First-principles data

sarcopside-type Ni$_{3}$P$_{2}$O$_{8}$ [P2$_{1}$/c] was studied in LDA+U, where its magnetization M equals 0.5 μ_B/atom.